(100)-oriented V₅Al₃ surface in I4̄m2, film thickness 7.4 Å
functional: HSE06
computed band gap: 0.00 eV

(110)-oriented Ru₂CuAl₃ surface in P4/mmm, film thickness 8.6 Å
functional: HSE06
computed band gap: 0.00 eV

(112̄0)-oriented Mg₂PtSn surface in P6₃/mmc, film thickness 11.5 Å
functional: HSE06
computed band gap: 0.00 eV

(001)-oriented Cs₂PaF₇ surface in C2/c, film thickness 3.5 Å
functional: HISS
computed band gap: 7.82 eV